First-principles data

r2SCAN+rVV10 run on clean (001) surface of silicon with 2×1 periodicity, reaction GeH4(g) → GeH3* + H* (dissociative adsorption) at neighbouring atoms of two dimers in one row (bare Si and bare Si), 2.36 nm² cell finished: R(Ge-Si) in the transition-state geometry, new bond = 2.61 Å, R(H-Si) in the transition-state geometry, new bond = 1.83 Å, R(Ge-H) in the transition-state geometry, bond broken = 1.77 Å, lower bound on ν‡ (imaginary mode, absolute value) = 443 cm⁻¹